Computed values

an N vacancy with added H near the interface of Al2SiO5 on GaN(0001), 1.5 Å into the GaN from interface 1, the Ga face, (0001), of GaN against Al2SiO5 / DFT-HSE06 (remark: one site in one model; the passivant doesn't stay bonded at the defect; its depth differs with its charge; this method missed its lab check) / isotropic Ga-69 hyperfine coupling of the atom with the most spin (charge state +3) 2218.9 MHz
(V_N + O) near the interface of GaN(0001) with overlying HfO$_{2}$, 1.5 Å into the GaN from interface 1, the Ga face, (0001), of GaN against HfO2 / DFT-HSE06 (remark: one site in one model; this method missed its lab check) / isotropic Ga-69 hyperfine coupling of the atom with the most spin (charge state 0) 1455.7 MHz
N vacancy close to the Si$_{3}$N$_{4}$/Al$_{0.25}$Ga$_{0.75}$N interface for the two polar orientations of Al$_{0.25}$Ga$_{0.75}$N, 3.9 Å into the Al0.25Ga0.75N from interface 1, the metal face, (0001), of Al0.25Ga0.75N against Si3N4, at a site bonded to 4 Ga / DFT-HSE06 (remark: one site in one model; this method missed its lab check) / isotropic Ga-69 hyperfine coupling of the atom with the most spin (charge state 0) 2039.2 MHz
near-interfacial Ga_i defect in an a-Al$_{2}$O$_{3}$/a-InGaZn$_{4}$O$_{7}$ stack, 4.6 Å into the amorphous Al2O3 from interface 2, bonded to 4 O at charge +3, bonded to 1 O at charge +1 / DFT-HSE06 (remark: one site in one model; this method missed its lab check) / isotropic Ga-69 hyperfine coupling of the atom with the most spin (charge state +2) 6061.3 MHz
As-vacancy defect near the interface of pseudomorphically strained In$_{0.5}$Ga$_{0.5}$As on InP(001), 9.6 Å into the In0.5Ga0.5As from interface 2, at a site bonded to 2 Ga + 2 In / DFT-HSE06 (remark: one site in one model; this method missed its lab check) / isotropic Ga-69 hyperfine coupling of the atom with the most spin (charge state 0) 1970.1 MHz